Calculated properties

## CaZn2AlGa [F222, no. 22]
GGA-PBEsol results
mass density: 4.814 g/cm³
avg. NN distance rNN: 2.626 Å
Al–neighbour distance averaged over the 8 closest atoms: 2.722 Å
Ga–neighbour distance averaged over the 8 closest atoms: 2.722 Å

## ordered In1.5Al0.5O3 [P-6m2, no. 187]
HSE results
cell parameter a: 3.412 Å
c-axis lattice parameter: 12.09 Å
mass density: 6.368 g/cm³
avg. NN distance rNN: 2.020 Å
d_min(Al–first shell): 1.834 Å
longest Al bond length in the first coordination shell: 1.970 Å